With LDA, we obtain for InAlGaP3 (Cc, No. 9) a calculated Eg of 1.51 eV.
With SOGGA11, we obtain for YTeBr (Pmmn) (+1% biaxial strain in the (001) plane) a calculated Eg of 1.64 eV.
Calculations on La2Pd2O5 (P42/m, No. 84) (under +3% shear between [001] and [110]) with WC yield a calculated Eg of 1.08 eV.
Calculations on TlHfS2Cl (P21/m, No. 11) (uniaxial strain ∥ [010]: -1.5%) with HISS yield a calculated Eg of 2.53 eV.
Calculations on Al2NiSi (P63/mmc) (on the lattice of Mg2NiSi) with r2SCAN+rVV10 yield a calculated Eg of 0.00 eV.
With r2SCANh, we obtain for Na2ZrBr6 (Fm-3m, No. 225) a calculated Eg of 3.64 eV.
Calculations on TaNb2Au6 (R-3m, No. 166) (P = 4 GPa) with HSE06 yield a calculated Eg of 0.00 eV.
Calculations on Zn2GeSiP4 (I-4, No. 82) (in the unit cell of Zn2GeSiAs4) with PBE0 yield a calculated Eg of 2.43 eV.
Calculations on LaCo2PbSi (I4mm, No. 107) with mBEEF yield a calculated Eg of 0.00 eV.
Calculations on Mg2Zn3O5 (Cm, No. 8) with GW (G0W0@HSE06) yield a calculated Eg of 4.09 eV. Experiment gives Zn0.6Mg0.4O (alloy, wurtzite, P63mc) an optical gap of 4.35 eV (film, 298 K, direct-gap plot, excitonic edge, barrier layer, optical transmittance).
With EV93, we obtain for Al4NAs2Sb (I-42m) (at 0.5 GPa) a calculated Eg of 1.02 eV.
With optB88-vdW, we obtain for TiSnSe2Te2 (C2/m, No. 12) a calculated Eg of 0.00 eV.
Calculations on BaGa3In (I4mm) (on the lattice of BaGa3Al) with HISS yield a calculated Eg of 0.00 eV.
With HSE06+D3, we obtain for C5N4 (R3c, No. 161) (P = 2 GPa) a calculated Eg of 7.23 eV.
With HSE06, we obtain for Ba10CaLa (I4/mmm, No. 139) a calculated Eg of 0.00 eV.
Calculations on A15 V3Au (+2.4% biaxial strain parallel to (001), zero out-of-plane strain) with PBEsol yield a calculated Eg of 0.00 eV. Measurements on unstrained V3Au (A15, Pm-3n) find a band gap of 0 eV (a metal, no gap).
Calculations on Al2In2PAsSb2 (Fmm2) (+1% uniaxial strain along [100]) with HSEsol yield a calculated Eg of 0.98 eV.
With HSE06, we obtain for ZrAgNi4 (F-43m, No. 216) a calculated Eg of 0.00 eV.
With HSE06, we obtain for Ra2ZnSeO6 (Fm-3m, No. 225) (in the unit cell of Ra2ZnTeO6) (remark: doubtful) a calculated Eg of 0.71 eV.
With HSE06, we obtain for ZrNiSi2 (Pmma, No. 51) (in the unit cell of ZrTiSi2) a calculated Eg of 0.00 eV.
With HSE12s+SOC, we obtain for ZrTiCo2Cu2In2 (P-4m2) (+1.6% biaxial strain in the (110) plane, other dimensions held) a calculated Eg of 0.00 eV.
With r2SCAN, we obtain for ZnGa2PbN4 (Pmm2, No. 25) a calculated Eg of 0.00 eV.
With vdW-DF2, we obtain for SrTiO3 (Imma, No. 74) a calculated Eg of 1.83 eV. When SrTiO3 (Pm-3m) is measured, the band gap is 3.2 eV (bulk).
Calculations on MnCuZn6 (P4/mmm, No. 123) ((001) biaxial strain, ε = +2%) with optB88-vdW yield a calculated Eg of 0.00 eV.